Simulation summary

When Mo3NbSSe7 in P3m1 is calculated with SCAN+rVV10, the density of states within about 0.4 eV of the Fermi energy is 0.207 states/eV per atom.
When a neutral Au-site vacancy (V_{Au}) (6-fold site) in Ga2AgAu5 in I4/mcm (32-atom supercell) is calculated with r²SCAN+SOC, the density of states within about 0.4 eV of the Fermi energy is 0.264 states/eV per atom.
When Co on the Al site (Co_{Al}) in AlRbC2O6 in R-3 (sublattice concentration 1/4) is calculated with DD-RSH-CAM (remark: doubtful), the computed widest DOS gap near the Fermi level E_F is 7.671 eV.
We ran HSE on the (100) surface of Rb4OBr2 in I4/mmm (8.1 Å film) and found that its IP is 2.97 eV.
When a thin (001)-oriented layer of NiCo (t_film ≈ 8 Å, surface ∥ parent {10-11}_hex) is calculated with vdW-DF, the vacuum work function is 4.72 eV.
We ran HISS on Ga on the vanadium site (Ga_{V}) in VNbO5 in Pnma (sublattice concentration 1/4) (remark: doubtful) and found that its computed widest DOS gap near the Fermi level E_F is 2.113 eV and its total spin moment per cell is 2 μ_B.
When a neutral Nb-site vacancy (V_{Nb}) in Nb2SrKO6F in Immm (44-atom supercell) is calculated with HSE, the computed widest DOS gap near the Fermi level E_F is 2.397 eV, the computed HOMO-LUMO gap is 2.397 eV, the total spin moment per cell is 1 μ_B and the highest spin moment of any atom is 0.302 μ_B.
When a neutral Ag-on-Ni antisite (site 3 of 4) in Ni4AuAgIn6 in P2/m (36-atom cell) is calculated with HSE, the density of states within about 0.4 eV of the Fermi energy is 0.330 states/eV per atom.
We ran TM on a neutral C-site vacancy (V_{C}) in ZrHfCGe in P-6m2 (32-atom supercell) and found that its density of states within about 0.4 eV of the Fermi energy is 0.434 states/eV per atom.
When a (001) slab of TiMnF6 in Fm-3m (15.8 Å thick) is calculated with r²SCAN, the electron affinity (EA) is 5.09 eV.
We ran optB88-vdW on Bi substituting for Te (site 4 of 4) in NbMo2ReTe8 in Pmm2 (1 in 32) (remark: doubtful: it includes the strain energy of another functional's geometry) and found that its ΔE_sub is 1.43 eV.
When Pb6ZnMgS8 in P-1 is calculated with DFT-LDA (remark: doubtful: it includes the strain energy of another functional's geometry), the energy of mixing ΔE_mix (reference states: MgPb3S4 and ZnPb3S4, both in space group C2/m) is 0.844 meV per atom.